First-principles data

When wurtzite BeS (at 4.5 GPa) is calculated with HSE06+BSE, the binding energy of the lowest Q = 0 exciton is 0.422 eV and the RI at 589 nm (incl. excitons) is 2.499.

When IrAgCu3 (Cm) (under biaxial strain of +3.6% in the (001) plane) is calculated with DFT (r2SCAN), the minimum optical phonon frequency ω_min at the Γ point (imaginary modes negative) is 53.12 cm⁻¹.

When InFeB2O6 (R-3) (uniaxially strained by -1% along [11-20]) is calculated with DFT-PBEsol (remark: not the ground state), the maximum local spin moment is 3.969 μ_B, the energy relative to the unstrained structure is 0.758 meV per atom and the axial stress under uniaxial loading (tensile positive) is -2.495 GPa.

When YCuZn4 (R3m) is calculated with WC, the formation enthalpy is -0.18 eV per atom.

We ran r2SCAN+SOC on WAs2 (C2/m) (+2.4% biaxial strain in the (010) plane, other dimensions held) and found that its N(E) within ~0.2 eV of EF is 0.374 states/eV per atom.

When LiZnP (F-43m) is measured, the band gap is 2.04 eV (direct). When Nowotny–Juza LiZnP is calculated with PBEsol0, the computed band gap is 2.47 eV.

When Zr3HfTi2Ge2Si (Amm2) is calculated with PET-OMat-S (machine-learned potential), the cell volume per atom is 18.6 Å3/atom.

When ScZrP2 (R-3m) is calculated with DFT-PBEsol, the stiffness matrix element C13 is 90.08 GPa, the stiffness matrix element C33 is 190.9 GPa, the stiffness matrix element C44 is 104.5 GPa, the Hill-averaged Poisson ratio is 0.245, the aggregate compressional wave velocity VP is 7.029 km/s and the polycrystalline transverse sound velocity is 4.085 km/s.

When ordered Ta1.5Nb0.5Rh2In (Amm2) ((010) in-plane biaxial strain of +1.6%, no out-of-plane cell relaxation) is calculated with hybrid DFT (HSE06), the computed band gap is 0.00 eV.

We ran rSCAN on GaBNSb (P3m1) (+3.6% biaxial strain in the (0001) plane, other dimensions held) and found that its computed band gap is 0.00 eV.

Experiment gives Be3N2 (P63/mmc) a = 2.841, c = 9.693 Å (β) and a density of 2.71 g/cm³ (β, hexagonal, theoretical density). We ran DFT (r2SCAN) on Be3N2 (P63/mmc) and found that its a-axis lattice constant is 2.836 Å, its unit-cell edge length c is 9.728 Å, its ρ is 2.698 g/cm^3 and its mean nearest-neighbor separation is 1.685 Å.

When Hg2MgSe2Te (Immm) is calculated with TASK, the N(E) within ~0.2 eV of EF is 0.288 states/eV per atom.

We ran MS-B86bl on IrPtNi2Ge2 (P4mm) and found that its N(E) within ~0.2 eV of EF is 0.485 states/eV per atom.

We ran r2SCAN+SOC on Mg4Pt3AuGa2 (C2) and found that its formation enthalpy is -0.73 eV per atom.

When RePt5 (Cmmm) is calculated with DFT (r2SCAN), the cell volume per atom is 15.1 Å3/atom.

When HfV2InC (P4/mmm) is calculated with DFT-PBEsol, the N(E) within ~0.4 eV of EF is 0.864 states/eV per atom and the highest zone-center phonon frequency of the computed cell is 668.2 cm⁻¹.